First-principles data

compound	case	theory	remark	result
bare Si(100), with buckled dimers (p(2×2))	C atom (bonded to 2 C and O) of intact adsorbed acetylacetone (enol), coverage 0.85 per nm²	HSE06 ΔSCF on r2SCAN+rVV10 geometries	at best metastable, as a reacted form is lower; less sure, as electrons probably drifted into a level that the hole pulls down	binding energy Eb of the carbon 1s level with respect to the vacuum level of the surface without adsorbates (calibrated to one measured line) 291.06 eV
a-SiO2 (4.1 OH/nm²)	C atom (in C4H10O2Si; bonded to 3 H and C; one of 2 alike) of the adsorbed product of the step O-H* + O-Si(OEt)3* → (O)2Si(OEt)2* + EtOH (earlier: Si(OEt)4 binds at O-H and loses OEt as EtOH), coverage = 0.69/nm2	HSE06 ΔSCF on r2SCAN+rVV10 geometries	its lab check passed, but had no case like this; one small patch, and a learned potential made the glass; the surface is metastable, as it has a lower form; the product may have lower forms	binding energy Eb of the carbon 1s level with respect to the vacuum level of the surface without adsorbates (calibrated to one measured line) 290.58 eV
amorphous Si2N2O with 1.7 NH2, 3.4 OH and 3.4 NH per nm²	C atom (in C2H4O; bonded to H, O and C, and to N of the surface) of reacted MeCHO (turned into C2H6NO (with NH2 from the slab, on Si)), coverage = 0.85/nm2	r2SCAN ΔSCF on r2SCAN+rVV10 geometries	its lab check passed, but had no case like this; one small patch, and a learned potential made the glass; the surface is metastable, as it has a lower form; other products may be lower	binding energy Eb of the carbon 1s level with respect to the vacuum level of the surface without adsorbates (calibrated to one measured line) 292.54 eV
gaseous N,N'-diisopropylacetamidine (HiPr-amd)	C atom (bonded to H, N and 2 C; C-N 1.46 Å, C-C 1.52 to 1.53 Å), isolated molecule	PBEsol ΔSCF on r2SCAN+rVV10 geometries	-	C 1s core-electron binding energy (CEBE) relative to vacuum after calibration to a single measured line 291.37 eV; C 1s CLS relative to C coordinated to 4 H in an isolated CH4 molecule 0.53 eV
gaseous tricarbonyl(2,3-dimethylbutadiene)ruthenium (Ru(dmbd)(CO)3)	C atom (bonded to O and Ru; one of 3 alike), gas phase, single molecule	PBEsol ΔSCF on r2SCAN+rVV10 geometries	its lab check passed, but lacked some of these elements	C 1s core-electron binding energy (CEBE) relative to vacuum after calibration to a single measured line 292.99 eV; C 1s CLS relative to C coordinated to 4 H in an isolated CH4 molecule 2.15 eV
bare Ru(0001) slab	C atom (bonded to 2 F and C, and to Ru of the surface; C-F 1.35 to 1.48 Å, C-C 1.50 Å, C-surface Ru 2.10 Å) of intact adsorbed hexafluorobutadiene, coverage = 0.99/nm2	r2SCAN ΔSCF on r2SCAN+rVV10 geometries	its lab check passed, but had no case like this	C 1s core-level binding energy (CLBE, Fermi-level reference, aligned to one measured peak) 287.17 eV
bare Ir(111)	C atom (in CH3Cl2Si; bonded to 3 H and Si) of reacted SiMeCl3 (split into CH3Cl2Si (on Ir) and Cl (on Ir)), coverage 0.98 per nm²	r2SCAN ΔSCF on r2SCAN+rVV10 geometries	its lab check passed, but had no case like this; other products may be lower	C 1s core-level binding energy (CLBE, Fermi-level reference, aligned to one measured peak) 283.56 eV
bare α-Al2O3(0001)	C atom (bonded to 2 C and N) of intact adsorbed aniline, coverage 0.73 per nm²	PBEsol ΔSCF on r2SCAN+rVV10 geometries	-	binding energy Eb of the carbon 1s level with respect to the vacuum level of the surface without adsorbates (calibrated to one measured line) 291.95 eV
clean (-111) face of ZrO2 in the monoclinic phase	C atom (in C5H7O2; bonded to H and 2 C) of reacted acetylacetone (enol) (split into C5H7O2 (on Zr) and H (on O)), coverage = 0.75/nm2	HSE06 ΔSCF on r2SCAN+rVV10 geometries	its lab check passed, but had no case like this; other products may be lower	binding energy Eb of the carbon 1s level with respect to the vacuum level of the surface without adsorbates (calibrated to one measured line) 289.39 eV
gaseous diisopropylamine (HNiPr2)	C atom (bonded to 3 H and C; one of 4 alike), gas phase, single molecule	r2SCAN ΔSCF on r2SCAN+rVV10 geometries	-	C 1s core-electron binding energy (CEBE) relative to vacuum after calibration to a single measured line 290.33 eV; C 1s CLS relative to C coordinated to 4 H in an isolated CH4 molecule -0.51 eV; initial-state term of ΔEB(C 1s) relative to C attached to 4 H in CH4 gas 0.15 eV; C 1s final-state shift (screening part only) vs. C bonded to 4 H in CH4(g) -0.66 eV
Mo(110), with half a layer of O in threefold hollows (2×1)	C atom (in C6H18N3Ti; bonded to 3 H and N; one of 6 alike) of the adsorbed product of the step Ti(NMe2)4 → Ti(NMe2)3* + NMe2*, coverage 0.89 per nm²	r2SCAN ΔSCF on r2SCAN+rVV10 geometries	its lab check passed, but had no case like this; the product may have lower forms	C 1s core-level binding energy (CLBE, Fermi-level reference, aligned to one measured peak) 285.38 eV
a-HfO2 (6.7 OH/nm²)	C atom (bonded to 2 O and C) of intact adsorbed tBuCOOH, coverage = 0.84/nm2	r2SCAN ΔSCF on r2SCAN+rVV10 geometries	its lab check passed, but had no case like this; one small patch, and a learned potential made the glass; at best metastable, as a reacted form is lower; less sure, as electrons probably drifted into a level that the hole pulls down	binding energy Eb of the carbon 1s level with respect to the vacuum level of the surface without adsorbates (calibrated to one measured line) 293.50 eV
gaseous tetrahydrofuran (THF)	C atom (bonded to 2 H, O and C; one of 2 alike), gas phase, single molecule	PBEsol ΔSCF on r2SCAN+rVV10 geometries	-	C 1s core-electron binding energy (CEBE) relative to vacuum after calibration to a single measured line 291.94 eV; C 1s CLS relative to C coordinated to 4 H in an isolated CH4 molecule 1.10 eV
bare, unpassivated (110) RuAl	C atom (bonded to 2 H, C and Al, and to Ru of the surface; C-C 1.53 Å, C-Al 2.01 Å, C-surface Ru 2.52 Å) of intact adsorbed AlEt3, coverage = 1.00/nm2	PBEsol ΔSCF on r2SCAN+rVV10 geometries	its lab check passed, but had no case like this	C 1s core-level binding energy (CLBE, Fermi-level reference, aligned to one measured peak) 283.55 eV
bare Rh(111) slab	C atom (in C6H18N3Si; bonded to 3 H and N; C-N 1.47 Å; one of 5 alike) of reacted SiH(NMe2)3 (split into C6H18N3Si (on Rh) and H (on Rh)), coverage = 1.01/nm2	RPBE ΔSCF on r2SCAN+rVV10 geometries	its lab check passed, but had no case like this; other products may be lower	C 1s core-level binding energy (CLBE, Fermi-level reference, aligned to one measured peak) 285.47 eV
gaseous tetrakis(dimethylamino)germane (Ge(NMe2)4)	C atom (bonded to 3 H and N; one of 8 alike), gas phase, single molecule	r2SCAN ΔSCF on r2SCAN+rVV10 geometries	-	C 1s core-electron binding energy (CEBE) relative to vacuum after calibration to a single measured line 290.98 eV; C 1s CLS relative to C coordinated to 4 H in an isolated CH4 molecule 0.14 eV; initial-state term of ΔEB(C 1s) relative to C attached to 4 H in CH4 gas 0.97 eV; C 1s final-state shift (screening part only) vs. C bonded to 4 H in CH4(g) -0.83 eV
bare Cu(111) slab	C atom (in C3H7Cl2Si; bonded to 3 H and C) of reacted Si(nPr)Cl3 (split into C3H7Cl2Si (on Cu) and Cl (on Cu)), coverage = 1.14/nm2	r2SCAN ΔSCF on r2SCAN+rVV10 geometries	its lab check passed, but had no case like this; other products may be lower; the hole is probably overscreened in this small cell; a charge-transfer final state, so the main line may lie higher	C 1s core-level binding energy (CLBE, Fermi-level reference, aligned to one measured peak) 284.48 eV
O/TiN(111) (1 ML in bulk-continuation N sites, 1/3 of the O present as OH)	C atom (bonded to 2 H, C and Al; one of 3 alike) of intact adsorbed AlEt3, coverage = 1.08/nm2	r2SCAN ΔSCF on r2SCAN+rVV10 geometries	its lab check passed, but had no case like this; an idealized termination; the hole is probably overscreened in this small cell	C 1s core-level binding energy (CLBE, Fermi-level reference, aligned to one measured peak) 283.62 eV
gaseous pivalic acid (tBuCOOH)	C atom (bonded to 4 C), gas phase, single molecule	RPBE ΔSCF on r2SCAN+rVV10 geometries	-	C 1s core-electron binding energy (CEBE) relative to vacuum after calibration to a single measured line 291.23 eV; C 1s CLS relative to C coordinated to 4 H in an isolated CH4 molecule 0.39 eV
bare CoSi2(111) slab whose topmost trilayer is Si–Co–Si	C atom (in CH3Al; bonded to 3 H and Al) of reacted AlMe3 (split into CH3Al (on Co and Si) and 2 × CH3 (on Si)), coverage = 0.91/nm2	RPBE ΔSCF on r2SCAN+rVV10 geometries	its lab check passed, but had no case like this; other products may be lower	C 1s core-level binding energy (CLBE, Fermi-level reference, aligned to one measured peak) 283.19 eV
amorphous InGaZnO4 with 6.9 OH per nm²	C atom (bonded to 2 H and C, and to O of the surface) of intact adsorbed C2H4, coverage 0.86 per nm²	HSE06 ΔSCF on r2SCAN+rVV10 geometries	its lab check passed, but had no case like this; one small patch, and a learned potential made the glass; the surface is metastable, as it has a lower form; a bond of the surface opens	binding energy Eb of the carbon 1s level with respect to the vacuum level of the surface without adsorbates (calibrated to one measured line) 291.14 eV
amorphous Si3N4 with 4.3 NH2 and 4.3 NH per nm²	C atom (bonded to 3 H and C) of intact adsorbed butanal, coverage 0.86 per nm²	HSE06 ΔSCF on r2SCAN+rVV10 geometries	its lab check passed, but had no case like this; one small patch, and a learned potential made the glass; the surface is metastable, as it has a lower form; at best metastable, as a reacted form is lower	binding energy Eb of the carbon 1s level with respect to the vacuum level of the surface without adsorbates (calibrated to one measured line) 289.71 eV
surface-hydroxylated anatase TiO2(001) (4.7 OH_t/nm²)	C atom (in C9H21O6Ti; bonded to 2 O and 2 C) of the adsorbed product of the step O-Ti(OiPr)3* + O3 → O-Ti(OiPr)2(OCMe2-OOOH)* (earlier: Ti(OiPr)4 binds at O-H and loses OiPr as iPrOH), coverage = 0.78/nm2	PBEsol ΔSCF on r2SCAN+rVV10 geometries	its lab check passed, but had no case like this; the real surface's full reconstruction is left out; the product may have lower forms	binding energy Eb of the carbon 1s level with respect to the vacuum level of the surface without adsorbates (calibrated to one measured line) 293.15 eV
bare, unpassivated (110) NiAl	C atom (in C6H18N3Si; bonded to 3 H and N; one of 6 alike) of reacted SiH(NMe2)3 (split into C6H18N3Si (on Al and Ni) and H (on Ni)), coverage = 1.08/nm2	r2SCAN ΔSCF on r2SCAN+rVV10 geometries	its lab check passed, but had no case like this; other products may be lower; the hole is probably overscreened in this small cell	C 1s core-level binding energy (CLBE, Fermi-level reference, aligned to one measured peak) 285.85 eV
clean C54-TiSi2(001)	C atom (bonded to H, 2 C and Co, and to Ti of the surface; C-C 1.43 Å, C-Co 2.16 Å, C-surface Ti 2.33 Å) of intact adsorbed CoCp2, coverage = 0.64/nm2	PBEsol ΔSCF on r2SCAN+rVV10 geometries	its lab check passed, but had no case like this; the thin slab distorts; the surface is metastable, as it has a lower form; partly dissociated, with a bond stretched by over 18%	C 1s core-level binding energy (CLBE, Fermi-level reference, aligned to one measured peak) 284.69 eV
gaseous tetraisopropoxotitanium (Ti(OiPr)4)	C atom (bonded to 3 H and C; one of 8 alike), isolated molecule	RPBE ΔSCF on r2SCAN+rVV10 geometries	-	C 1s core-electron binding energy (CEBE) relative to vacuum after calibration to a single measured line 290.08 eV; C 1s CLS relative to C coordinated to 4 H in an isolated CH4 molecule -0.76 eV
gaseous triethylarsine (AsEt3)	C atom (bonded to 3 H and C; one of 3 alike), gas phase, single molecule	r2SCAN ΔSCF on r2SCAN+rVV10 geometries	its lab check passed, but lacked some of these elements	C 1s core-electron binding energy (CEBE) relative to vacuum after calibration to a single measured line 290.46 eV; C 1s CLS relative to C coordinated to 4 H in an isolated CH4 molecule -0.38 eV; initial-state term of ΔEB(C 1s) relative to C attached to 4 H in CH4 gas 0.37 eV; C 1s final-state shift (screening part only) vs. C bonded to 4 H in CH4(g) -0.75 eV
bare Co(0001) slab	C atom (in C5O5W; bonded to O and W, and to 3 Co of the surface) of reacted W(CO)6 (split into C5O5W (on Co) and CO (on Co)), coverage = 1.19/nm2	PBEsol ΔSCF on r2SCAN+rVV10 geometries	its lab check passed, but had no case like this; other products may be lower	C 1s core-level binding energy (CLBE, Fermi-level reference, aligned to one measured peak) 285.42 eV
gaseous 1-ethylcyclopentadiene (EtCpH)	C atom (bonded to H and 2 C; C-C 1.35 to 1.46 Å; the lower in binding energy of 2 such), isolated molecule	r2SCAN ΔSCF on r2SCAN+rVV10 geometries	-	C 1s core-electron binding energy (CEBE) relative to vacuum after calibration to a single measured line 289.82 eV; C 1s CLS relative to C coordinated to 4 H in an isolated CH4 molecule -1.02 eV; initial-state term of ΔEB(C 1s) relative to C attached to 4 H in CH4 gas 0.27 eV; C 1s final-state shift (screening part only) vs. C bonded to 4 H in CH4(g) -1.29 eV
bixbyite (Ia-3) In2O3 with a hydroxylated (111) face carrying bridging OH at an areal density of 3.4 nm⁻²	C atom (in C2H5S; bonded to 2 H, C and S) of reacted EtSH (split into C2H5S (on In) and H (on O)), coverage = 0.56/nm2	r2SCAN ΔSCF on r2SCAN+rVV10 geometries	its lab check passed, but had no case like this; other products may be lower	binding energy Eb of the carbon 1s level with respect to the vacuum level of the surface without adsorbates (calibrated to one measured line) 289.55 eV